At the r²SCAN+rVV10 level, a ferroelectric o-phase (Pca21) HfO2 (001) layer between two grounded Ti-terminated TiN (111) contacts (8 cation planes thick, rock-salt TiN strained to fit the film, abrupt single-domain model, polarization counted from cubic fluorite, with 1/2 O removed for each outermost cation at its top interface, polarized toward the top interface) (remark: not checked against measurements) shows an out-of-plane zero-field polarization of the structure in the film's middle (counted from cubic fluorite) of 48.2 μC/cm², an electric displacement field in the film's middle of 46.6 μC/cm², an out-of-plane strain in the film's middle (relative to the bulk at the same in-plane lattice) of 0.2 % and a mean out-of-plane polar cation-anion offset in the bulk of 0.29 Å.
At the r²SCAN+rVV10 level, a freestanding ZrO2 membrane with (001) faces and 6 cation layers, derived from the monoclinic P21/c polymorph ((2×1) surface supercell, unpassivated, 1 Sr_Zr + 1 V_O per 54 Å², dopants in the top cation layer) (remark: not checked against measurements) shows a mean effective coordination number of Sr of 4.4, a mean bond length of Sr of 2.464 Å, a mean Bader charge of Sr of 1.63 e, a shortest distance from Sr to O vacancy of 2.15 Å and a mean change in the bond vectors far from the dopants of 0.04 Å.
At the B3LYP-D4/C-PCM level, the second transition state in the aqueous cleavage of the Si-O bond of Si(OH)3-OB(OH)2 (a cluster model of borosilicate glass) by HF with HCl (3 further explicit waters, etchant at 1 mol/L, its parts already together, associative path; at this point: H transfer) shows a Si-O distance (bond to the leaving group) of 1.813 Å and a magnitude of the imaginary frequency of 89 cm-1.
At the level of a mean-field microkinetic model on rev-vdW-DF2 (worse than guessing on published processes), thermal ALD of NiSi on Ni/Si-terminated NiSi(010) (axes b < a < c) from NiCp(NO), then Si3H8 (doses: 10 Pa for 2 s then 100 Pa for 10 s, with 5 s purges) (remark: this model missed its lab check; growth from the precursor alone may be false; the model has no sink for the precursor's carbon, so any that stays limits growth; no growth of NiSi, with solid Si3N4 favoured; that may be false, as this functional puts deposition too far uphill) shows a net Ni growth per cycle (100 °C) of 0.00 atoms/nm², a net Si growth per cycle (100 °C) of 0.00 atoms/nm², a net Ni growth per cycle (200 °C) of 0.00 atoms/nm², a net Si growth per cycle (200 °C) of 0.00 atoms/nm², a net Ni growth per cycle (300 °C) of 0.00 atoms/nm² and a net Si growth per cycle (300 °C) of 0.00 atoms/nm².
According to r²SCAN molecular dynamics, one impact of a neutral 35 eV Ar atom on MgO(100) surface without adsorbates (incident along the normal, aimed at a point 0.1 Å from the highest Mg atom, on a line that passes 0.10 Å from Mg at the top and 0.09 Å from O 2.1 Å below the top, slab at 0 K) (remark: one trajectory, not a mean) has a greatest depth of the Ar (below the host's highest atom, negative above it) of -0.81 Å, a closest approach of the projectile to any Mg atom of 1.43 Å and a closest approach of the projectile to any O atom of 2.26 Å.
At the DFT-HSE06 level, a Ge dopant on a Ga site next to a Fe dopant on a Ga site (Ge_Ga–Fe_Ga) in GaN (μ_tot(q = +1) = 5 μB, μ_tot(q = 0) = 4 μB) shows a transition level above valence band (+1/0) of 2.20 eV and a transition level below conduction band (+1/0) of 1.02 eV.
At the ωB97M-V/SMD//B3LYP-D4 level, the first transition state in the aqueous cleavage of the Si-H bond of SiH(NH2)2-H (a cluster model of hydrogen-rich nitride or polysilazane) by F⁻ (3 further explicit waters, etchant at 1 mol/L, associative path; at this point: Si-O forms and 2 H transfers) shows a Si-H Wiberg bond order (bond to the leaving group) of 0.84, an intrinsic atomic orbital charge on the central Si of 1.26 e, an intrinsic atomic orbital charge on the leaving H of -0.25 e and a Si-O Wiberg bond order (forming bond) of 0.40.
At the rev-vdW-DF2 level, the reaction Zr(cyclo[C(CH2)CHCHCHCH])* → Zr* + cyclo[C(CH2)CHCHCHCH]* on Al-terminated D023-ZrAl3(110) (remark: a much lower path may exist) shows a Zr-C distance in the transition state (breaking bond) of 3.39 Å, a magnitude of the transition state's imaginary frequency (rigid slab) of 102 cm-1, a net Bader charge on the adsorbate in the transition state of -0.70 e and a zero-point correction to the forward barrier of -0.08 eV.
According to DFT-HSE06, Sb on Sn's site next to a vacancy of Sn in rutile SnO2 (P42/mnm) (charge -2, spin 1/2, about C1 symmetry, nucleus: Sn with 6 O at 2.02 to 2.08 Å, 2.06 Å from the atom with the most spin) (remark: not fully relaxed; the isotropic part lacks core polarization) has an isotropic ¹¹⁹Sn hyperfine coupling a of 246 MHz and an axial ¹¹⁹Sn hyperfine coupling b (A∥ = a + 2b) of 5.32 MHz.
According to PBEsol on HSE06 geometries, a vanadium dopant on a Si site next to a Cl dopant on a C site in 4H-SiC (P6_3mc, hexagonal) (4H polytype, charge +1, spin 3/2, on the quasi-cubic site of C and the quasi-cubic site of Si, about Cs symmetry, nucleus: C with 4 Si at 1.87 to 1.89 Å, 5.9 Å from the atom with the most spin) has an isotropic ¹³C hyperfine coupling a of 9.75 MHz, an axial ¹³C hyperfine coupling b (A∥ = a + 2b) of 0.38 MHz and a net spin on the atom (in its Voronoi cell) of 0.024 electrons.
At the r²SCAN molecular dynamics level, the recoil ejection of Al from the surface of (111) surface of aluminum, initially bare, with 29.0 fluorine atoms added per square nanometer (kick along the outward normal to the Al atom, which has 6 Al-F and 3 Al-Al bonds to the surface and lies 0.98 Å below the highest atom, 0.83 nm² cell at 0 K, one trajectory after a recoil of 22.91 eV) shows a kinetic energy of the Al along the normal (at 35.24 fs) of 7.81 eV, a kinetic energy of the Al along the normal (at 41.44 fs) of 6.72 eV, a kinetic energy of the Al along the normal (at 49.55 fs) of 5.55 eV, a kinetic energy of the Al along the normal (at 56.92 fs) of 4.76 eV and a kinetic energy of the Al along the normal (at 66.52 fs) of 4.02 eV.
According to LAK on r²SCAN geometries, cadmium-doped GaP (F-43m) with a dopant concentration of 7.7×10²⁰ atoms/cm³ (3.12% of the gallium replaced) (periodically doped with neutral impurities, r2SCAN cell parameters from before doping, excluding SOC) (remark: not checked against measurements) has an energy of the conduction valley at L relative to the band edge (undoped host) of 0.230 eV, a change on doping in the energy of the conduction valley at L relative to the band edge of -0.016 eV, an energy of the conduction valley at Γ relative to the band edge (undoped host) of 0.665 eV and a change on doping in the energy of the conduction valley at Γ relative to the band edge of 0.023 eV.
At the LAK on r²SCAN geometries level, an O atom (of a hydroxyl; neighbours Ga at 1.93 Å (which has 5 O), In at 2.14 Å (6 O); H at 0.977 Å; 0.98 Å from the defect) at interstitial H (charge -1; as a hydroxyl; nearest metals In at 2.6 Å, Ga at 2.6 Å, In at 2.7 Å, Ga at 2.8 Å and In at 2.8 Å) in In-Ga-Zn oxide (amorphous, 2:3:1 metal atomic ratio) (remark: such values missed their lab check; a learned potential made the glass; metals trap two of the electrons, and in HSE06 such forms are almost never as stable as charge +1; includes a lasting rearrangement of the glass) shows a quadrupole coupling C_Q of ¹⁷O of -6.18 MHz and a field-gradient asymmetry η of 0.68.
According to r²SCAN with a full core hole, an O atom (of a hydroxyl; neighbours In at 2.25 Å (which has 6 O), In at 2.25 Å (6 O), In at 2.63 Å (6 O); H at 0.972 Å; 0.97 Å from the defect) at interstitial H (charge +1; as a hydroxyl; nearest metals Ga at 2.5 Å, In at 2.5 Å, In at 2.6 Å, In at 2.6 Å and In at 3.1 Å) in amorphous In-Ga-O with In:Ga = 3:1 (1 eV smearing, energy calibration from the experimental ZnO peak position) (remark: not checked against measurements; a learned potential made the glass) has a peak cross-section of the O K-edge absorption (1st of 2 peaks) of 1.60 Mb and a peak cross-section of the O K-edge absorption (2nd of 2 peaks) of 1.07 Mb.
At the DFT-PBEsol level, a perovskite (CaTiO3)_8 cell with Gd occupying 2 of the Ca positions and 1 more left vacant (unstressed, most stable arrangement identified, Pm space group, pseudo-cubic notation with a ≤ b ≤ c) (remark: the same calculation in r2SCAN+rVV10 missed its lab check; the perovskite cell's tilts and polarity may come from its cation order; the cell is polar, so this may be a frozen ferroelectric's response) shows a soft-mode frequency along a of 120 cm-1, a soft-mode frequency along b of 80 cm-1, a soft-mode frequency along c of 218 cm-1, a soft-mode share of the ionic permittivity along a of 0.15, a soft-mode share of the ionic permittivity along b of 0.10 and a soft-mode share of the ionic permittivity along c of 0.11.
According to LAK on r²SCAN geometries, an O atom (bonded to 1 In and 2 Zn; 3.75 Å from the defect) at interstitial H (charge +1; as a hydroxyl; nearest metals In at 2.5 Å, In at 2.5 Å, In at 2.6 Å, In at 2.7 Å and In at 3.5 Å) in amorphous In-Zn-O with In:Zn = 1:2 (remark: such values missed their lab check; a learned potential made the glass; includes a lasting rearrangement of the glass) has a quadrupole coupling C_Q of ¹⁷O of 3.67 MHz.
At the DFT-HSE06 level, an Al dopant on a Ge site (Al_Ge) in Ge4SeS3 (P-1, triclinic) (ordered alloy, Wyckoff site 2i with 3 S neighbors at an average distance of 2.44 Å, chemical potentials of the pure elements) (remark: not checked against measurements) shows a formation energy with Fermi level in mid gap of -0.49 eV, a most stable charge with Fermi level in mid gap of 0.00 e, a formation energy with Fermi level at valence band top (charge +1) of -1.28 eV, a formation energy with Fermi level at valence band top (charge 0) of -0.49 eV and a formation energy with Fermi level at valence band top (charge -1) of 0.34 eV.
At the r²SCAN+rVV10//rev-vdW-DF2 level, HI on the (111) surface of rhodium precovered with 3.0 CH2CHCH2 species per nm² (1.01 nm² surface supercell) (remark: the same calculation in rev-vdW-DF2 missed its lab check on clean surfaces; an adsorbed state may be short-lived; the slab's lower magnetic state isn't used) shows an adsorption energy (negative if bound) of -0.77 eV and a change in adsorption energy from the clean surface (positive if weaker) of 0.12 eV.
According to RPBE on rescaled r²SCAN geometries, a C interstitial defect (C_i) in Ta5N6 (P6_3/mcm, hexagonal) (kick-out configuration with C on the N site, in equilibrium with 1 bar CH4 and 1 bar H2, provided no compound precipitates) (remark: not checked against measurements; the real crystal is probably full of vacancies, unlike this ideal one) has a log10 of the solubility in C atoms per host atom (100 °C) of -59.2, a log10 of the solubility in C atoms per host atom (400 °C) of -30.7 and a log10 of the solubility in C atoms per host atom (800 °C) of -17.3.
According to r²SCAN on HSE06 geometries, a vacancy on the Hf sublattice next to a P dopant on a Si site (V_Hf–P_Si) in hafnon (HfSiO4) (charge 0, spin 1/2, about C1 symmetry, nucleus: Hf with 8 O at 2.10 to 2.27 Å, 4.55 Å from the atom with the most spin) (remark: this charge is never the stable one) has a net spin on the atom (in its Voronoi cell) of -0.001 electrons.
At the HSE06 on r²SCAN geometries level, an O atom (neighbours Zn at 1.98 Å (which has 4 O), Zn at 1.98 Å (4 O), Zn at 2.00 Å (4 O), Zn at 2.04 Å (4 O); 2.73 Å from the defect) at an O vacancy holding one H (charge +1; as H on metal; the missing O was bonded to 5 Zn; nearest metals Zn at 1.9 Å, Zn at 2.3 Å, Zn at 2.3 Å, Zn at 2.4 Å and Zn at 2.7 Å) in amorphous Ga-Zn oxide (Ga:Zn = 1:5) (remark: such values missed their lab check; a learned potential made the glass) shows a quadrupole coupling C_Q of ¹⁷O of -3.14 MHz and a field-gradient asymmetry η of 0.56.
At the rev-vdW-DF2 level, adsorbed CH3CH(CH3)NC(CH2)NC(CH2)CH3 → adsorbed CH3C(CH2)NC(CH2)NC(CH3)CH3 + adsorbed H on η2-CuAl(001) with Al/Cu termination, lattice axes labelled so that b < c < a (remark: this method missed its lab check) shows an activation barrier from the adsorbed reactant of 1.28 eV.
According to HSE06 ΔSCF on r²SCAN+rVV10 geometries, a C atom (in C8H20HfO4; bonded to 2 H, O and C; C-O 1.45 Å, C-C 1.51 Å) of reacted Hf(OEt)4 (split into C6H15HfO3 (on O) and C2H5O (on Si)) on a-SiO2 (4.1 OH/nm²) (at a coverage of 0.34/nm²) (remark: not checked against measurements; one small patch, and a learned potential made the glass; the surface is metastable, as it has a lower form; other products may be lower) has a core-level C 1s binding-energy shift (relative to C bonded to 2 H, O and C in gaseous Hf(OEt)4) of 0.38 eV.
According to rev-vdW-DF2 on r²SCAN+rVV10 geometries, individual Ca atom on a free-standing 1H-WSe2 membrane with a defect cut from its upper face by removing one W and three Se atoms bonded to it (remark: the same calculation in r2SCAN+rVV10 missed its lab check) has a binding energy (at its deepest site, against the free atom, positive if bound) of 3.91 eV, an energy relative to the free atom (at the transition state for passing through) of -2.93 eV, an energy relative to an adatom on the pristine sheet (at its deepest site) of -3.27 eV and an energy relative to an adatom on the pristine sheet (at the transition state for passing through) of -2.28 eV.